DFT results

Calculations on CsBeF₃ in Pnma with derived from HSE06, and from the Bethe-Salpeter equation (on r2SCAN's bands, from G0W0's gap), with any spin-orbit correction yield an optical gap (first bright exciton, SOC-corrected) of 10.09 eV.